Computed values

hybrid DFT (HSE06) run on ZnKAs (space group P6₃/mmc), neutral As on the Zn site, 24-atom supercell (remark: doubtful: the moment doesn't fit the electron count, so bands are partly filled on this k-mesh) finished: calculated gap between filled and empty levels = 0.000 eV, net spin moment of the cell = 0.502 μB, largest spin moment on one atom = 0.060 μB
DFT (PBEsol) run on AlGa₂In₃P₆ (space group Cm), Zn incorporated on the Ga sublattice (site 2 of 2), 1/6 substitution finished: calculated gap between filled and empty levels = 0.000 eV
DFT (PBEsol) run on antifluorite dimagnesium silicide, neutral O interstitial defect, 24-atom supercell finished: calculated gap between filled and empty levels = 0.000 eV
BLYP run on Al₁₁Mn₄ (space group P1̄), Mo incorporated on the Mn sublattice (site 1 of 2), 1/8 substitution (remark: doubtful: the moment doesn't fit the electron count, so bands are partly filled on this k-mesh) finished: calculated gap between filled and empty levels = 0.000 eV
DFT (LDA) run on AlGaAsSb (space group R3m) finished: calculated gap between filled and empty levels = 0.000 eV
revPBE run on Cd₆S₃SeTe₂ (space group P3m1), Zn incorporated on the Cd sublattice (site 6 of 6), 1/18 substitution finished: calculated gap between filled and empty levels = 0.192 eV
DFT (r2SCAN) run on ordered Si₀.₂₅Ge₀.₇₅ (space group P3m1), Bi incorporated on the Si sublattice (site 2 of 2), -0.75% equibiaxial strain parallel to (0001), Bi doping level 25% finished: calculated gap between filled and empty levels = 0.000 eV
PBEsol0 run on dipotassium monosulfide (space group Fm3̄m), Bi incorporated on the S sublattice, 1/8 substitution finished: calculated gap between filled and empty levels = 1.285 eV, net spin moment of the cell = 1 μB, largest spin moment on one atom = 0.507 μB
DFT (PBE) run on ordered Ge₀.₇Si₀.₃ (space group Cm), As incorporated on the Si sublattice (site 2 of 3), 1/9 substitution finished: calculated gap between filled and empty levels = 0.000 eV
DFT (PBEsol) run on CoCr2O4 (space group I41/amd), Sb substituting for Co, 1 in 4 finished: calculated gap between filled and empty levels = 0.000 eV
DFT (PBEsol) run on ordered Hg₀.₈Zn₀.₂Se (space group R3m), Ga incorporated on the Hg sublattice (site 1 of 4), 8.33% Ga substitution finished: calculated gap between filled and empty levels = 0.000 eV
DFT (LDA) run on trigonal tellurium finished: calculated gap between filled and empty levels = 0.000 eV
AM05 run on ordered Ge₀.₂₅Si₀.₇₅ (space group P3m1), neutral Si monovacancy (next to 1 Ge and 3 Si), 36-atom simulation cell, -1.5% equibiaxial strain parallel to (0001) finished: calculated gap between filled and empty levels = 0.000 eV
WC run on SnGeSi₁₀ (space group Cm), neutral Si monovacancy (site 1 of 10), 36-atom supercell finished: calculated gap between filled and empty levels = 0.000 eV
DFT (PBE) run on bismuth antimonide (space group R3m) (remark: doubtful: the k-points may have missed a band edge, or a crossing of bands) finished: calculated gap between filled and empty levels = 0.099 eV
PBE+D3(BJ) run on InAlPSb (space group R3m), Sn substituting for Sb, 1 in 7 finished: calculated gap between filled and empty levels = 0.000 eV
PBE+D3(BJ) run on PtSnS₂Se₂ (space group P2/m), neutral Sn monovacancy, 24-atom supercell (remark: doubtful: the moment doesn't fit the electron count, so bands are partly filled on this k-mesh) finished: calculated gap between filled and empty levels = 0.000 eV
DFT (r2SCAN) run on ordered MoS₁.₂₅Te₀.₇₅ (space group P3m1), Se incorporated on the S sublattice (site 1 of 5), 1/20 substitution finished: calculated gap between filled and empty levels = 0.000 eV
HSE03 run on Sn₃Se₂Te (space group Immm) finished: calculated gap between filled and empty levels = 0.018 eV
AM05 run on BeCdHgSe3 (space group P3m1), Al substituting for Be, 1 in 4 finished: calculated gap between filled and empty levels = 0.000 eV
DFT (LDA) run on ordered Hf₀.₇₅Zr₀.₂₅Se₂ (space group P2/m), neutral Se monovacancy (site 4 of 4), 24-atom supercell (remark: doubtful: the moment doesn't fit the electron count, so bands are partly filled on this k-mesh) finished: calculated gap between filled and empty levels = 0.000 eV
PBE0@PBE run on potassium chloropalladite (space group P4/mmm) finished: calculated gap between filled and empty levels = 3.754 eV
vdW-DF-cx run on MoSnS₄ (space group P6̄m2), Bi incorporated on the Sn sublattice, -2% biaxial strain in the (0001) plane, 1/4 doping finished: calculated gap between filled and empty levels = 0.000 eV
HSEsol run on SnSeO₄ (space group Pnma), Fe incorporated on the Sn sublattice, 1/4 substitution finished: calculated gap between filled and empty levels = 2.814 eV, net spin moment of the cell = 4 μB, largest spin moment on one atom = 3.295 μB